Calculated properties

| crystal | space group | case | functional | remark | E_vac − E_VBM [eV] |
|---|---|---|---|---|---|
| In₅GaTeSe₅ | Cm, #8 | 2D slab, thickness of 2 layers | PBEsol+D3(BJ) | doubtful | 5.47 |